Computed values

The band of the Si-C stretch of CH3 bonded to Si (mixed with the rock of CH3 bonded to Si; 3 modes per cell) at the reacting site after the step N-H* + SiMe3(NMe2) → N-SiMe3* + HNMe2 on β-Si3N4(10-10) with 4.5 NH2 and 4.5 NH per nm² (1.3 nm² cell) was studied in r²SCAN+rVV10 (remark: the product may have lower forms), where its average length of the stretching bonds equals 1.875 Å, its axial component of the bond's Cartesian interatomic force constant equals 14.3 eV/Å² and its share of the assigned vibration in the band equals 41 %.
The band of the Al-C stretch of CH3 bonded to Al and Mo (mixed with the Mo-C stretch of CH3 bonded to Al and Mo; one mode per cell) at the reacting site after the step AlMe3 → AlMe2* + Me* on Mo(110) with no preadsorbed species (computational cell 1.1 nm² in area) was studied in r²SCAN+rVV10 (remark: the product may have lower forms), where its average length of the stretching bonds equals 2.097 Å and its axial component of the bond's Cartesian interatomic force constant equals 4.7 eV/Å².
The band of the N-H stretch of hydrogen-bonded NH bonded to three Al (one mode per cell) at the reacting site after the step N-H* + N-Hf(NH2)3* → (N)2Hf(NH2)2* + NH3 (earlier: HfCl4 binds at N-H and loses Cl as HCl, then NH3 replaces the grafted group's Cl with NH2, releasing HCl (three times)) on AlN(10-10), with one NH2 on each top Al and one H on each top N (0.9 nm² cell) was studied in PBEsol (remark: the product may have lower forms), where its average length of the stretching bonds equals 1.053 Å.
Within r²SCAN+rVV10, the band of the C-H stretch of CH3 bonded to N (the lower in wavenumber of 2 such; one mode per cell) at the reacting site after the step SiMe3(NMe2) → SiMe3* + NMe2* on bare (110) surface of InAs (computational cell 1.6 nm² in area) (remark: the product may have lower forms) is found to have an average length of the stretching bonds of 1.105 Å and an axial component of the bond's Cartesian interatomic force constant of 26.2 eV/Å².
Within PBEsol, the band of the O-H stretch of OH bonded to In (one mode per cell) at the reacting site after the step In-O-H* + HfCl4 → In-O-HfCl3* + HCl (earlier: InMe3 binds at O-H and loses Me as CH4, then H2O replaces the grafted group's Me with OH, releasing CH4 (twice)) on OH-terminated α-cristobalite SiO2(101) with 4.9 single Si-OH groups per nm² (computational cell 1.6 nm² in area) (remark: another conformer than in r2SCAN+rVV10; the product may have lower forms) is found to have an average length of the stretching bonds of 0.972 Å.
Within PBEsol, the band of the symmetric C-H stretch of CH2 bonded to C and Ru (2 modes per cell) at the reacting site after the step Ru(dmbd)(CO)3 → Ru(dmbd)(CO)2* + CO (dmbd = 2,3-dimethylbutadiene) on hydroxyl-terminated α-Al2O3(0001) (15.3 μ-OH/nm²) (computational cell 1.4 nm² in area) (remark: the product may have lower forms) is found to have an average length of the stretching bonds of 1.099 Å.
The band of the antisymmetric Ge-H stretch of GeH3 bonded to Sn (2 modes per cell) at the reacting site after the step Ge2H6(g) → GeH3* + GeH3* (at the two atoms of one dimer (bare Si and bare Sn)) on otherwise hydrogen-saturated 2×1 silicon (001) surface (computational cell 2.4 nm² in area) was studied in r²SCAN+rVV10 (remark: the product may have lower forms), where its average length of the stretching bonds equals 1.529 Å and its axial component of the bond's Cartesian interatomic force constant equals 15.8 eV/Å².
Within PBEsol, the band of the antisymmetric C-H stretch of CH3 bonded to N (the higher in wavenumber of 2 such; 2 modes per cell) at the reacting site before the step O-H* + O-SiMe2(NMe2)* → (O)2SiMe2* + HNMe2 (earlier: SiMe2(NMe2)2 binds at O-H and loses NMe2 as HNMe2) on amorphous InGaZnO4 with 6.9 OH per nm² (1.2 nm² cell) (remark: one small patch, and a learned potential made the glass) is found to have an average length of the stretching bonds of 1.103 Å.
Within PBEsol, the band of the Si-O stretch of OH bonded to Si (mixed with the bend of OH bonded to Si; motion of the slab's own bonds; the higher in wavenumber of 2 such; 3 modes per cell) on Si0.5Ge0.5(100) in which the dimer Si carries OH and the dimer Ge carries H, alternating sides along the row (computational cell 1.2 nm² in area) (remark: one random arrangement of the alloy) is found to have an average length of the stretching bonds of 1.670 Å.
The band of the Si-H stretch of SiH bonded to three Ru (one mode per cell) at the reacting site before the step Cl* + SiH3* → SiH3Cl (earlier: SiH3Cl dissociates at its bond to Cl) on Ru(0001) with no preadsorbed species (computational cell 1.0 nm² in area) was studied in rev-vdW-DF2, where its average length of the stretching bonds equals 1.495 Å.
Within PBEsol, the band of the antisymmetric N-C stretch of CH3 bonded to N (mixed with the rock of CH3 bonded to N; the lower in wavenumber of 2 such; one mode per cell) at the reacting site after the step SiMe2(NMe2)2 → SiMe2(NMe2)* + NMe2* on clean monoclinic HfO2(-111) surface (computational cell 1.3 nm² in area) (remark: the product may have lower forms) is found to have an average length of the stretching bonds of 1.472 Å.
The band of the Ge-S stretch of SH bonded to Ge (2 modes per cell) at the reacting site after the step S-H* + Hf(NMe2)4 → S-Hf(NMe2)3* + HNMe2 on Ge(100)-(2×1) with coadsorbed SH and H (one pair per dimer, all SH along one edge of the dimer row) (computational cell 1.3 nm² in area) was studied in r²SCAN+rVV10 (remark: the product may have lower forms), where its average length of the stretching bonds equals 2.250 Å and its axial component of the bond's Cartesian interatomic force constant equals 9.9 eV/Å².
Within PBEsol, the band of the antisymmetric N-C stretch of CH3 bonded to N (mixed with the rock of CH3 bonded to N; one mode per cell) at the reacting site after the step SiMe3(NMe2) → SiMe3* + NMe2* on W(110) with 0.5 ML O in threefold hollows, (2×1) (computational cell 1.1 nm² in area) (remark: the product may have lower forms) is found to have an average length of the stretching bonds of 1.462 Å.
Within PBEsol, the band of the symmetric C-H stretch of CH2 bonded to C and Ir (one mode per cell) at the reacting site after the step Ru(EtCp)2 → C14H17Ru* + H* (Ru(EtCp)2 dissociates at a C-H bond of an ethyl's CH3) on Ir(111)-(2×2)-O (fcc hollow, 1/4 ML) (computational cell 1.0 nm² in area) (remark: the product may have lower forms) is found to have an average length of the stretching bonds of 1.105 Å.
The band of the antisymmetric C-H stretch of CH3 bonded to Si (the higher in wavenumber of 2 such; one mode per cell) at the reacting site after the step SiMe3(NMe2) → SiMe3* + NMe2* on bare hexagonal La2O3(0001) (1.2 nm² cell) was studied in r²SCAN+rVV10 (remark: the product may have lower forms), where its average length of the stretching bonds equals 1.092 Å and its axial component of the bond's Cartesian interatomic force constant equals 30.5 eV/Å².
The band of the antisymmetric Ti-N stretch of N bonded to Mo and three Ti (mixed with the antisymmetric Ti-N stretch of NH bonded to three Ti; Mo-Cl stretch of Cl bonded to Mo; one mode per cell) at the reacting site after the step N-H* + MoO2Cl2 → N-MoO2Cl* + HCl on TiN(111), with a full layer of NH in the places of the next N (0.9 nm² cell) was studied in r²SCAN+rVV10 (remark: an idealized termination; the product may have lower forms), where its average length of the stretching bonds equals 2.105 Å and its axial component of the bond's Cartesian interatomic force constant equals 1.3 eV/Å².